Computed values

Al2Cu [P-3m1] was studied in r2SCAN, where its density of electronic states g(E) within roughly 0.4 eV on either side of the Fermi level equals 0.243 states/eV per atom.
Within r2SCAN, a neutral vacant S site (Va_S) (site 2 of 3) in TiMoS3Te [P3m1] (24-atom cell) is found to have a density of electronic states g(E) within roughly 0.4 eV on either side of the Fermi level of 0.275 states/eV per atom and a largest local spin magnetic moment μ_spin of 0.000 μB.